Calculated properties

compound	space group	functional	calculated VBM–CBM gap [eV]
CdAuS<sub>2</sub>	Cmmm	DFT-r2SCAN	0.00